DFT results

LDA gives H (I4/mmm) (+2.4% uniaxial strain along [001]) a theoretical band gap of 8.2 eV. As measured, unstrained H2 (solid, P63/mmc) has an optical gap of 11.1 eV (solid hydrogen, absorption edge, approximate).

PBEsol predicts that ZrO2 (P42/nmc) (+1.2% uniaxial strain along [001]) has a theoretical band gap of 4.0 eV. In experiments on unstrained ZrO2 (tetragonal, P42/nmc), the band gap is 5.8 eV.

revPBE gives B4 ZnO a theoretical band gap of 0.8 eV. Experimentally, it has a band gap of 3.35 eV (300 K).

HSE06@PBE predicts that CdCaAsI (Pmm2) (+1% uniaxial strain along [001]) has a theoretical band gap of 1.7 eV.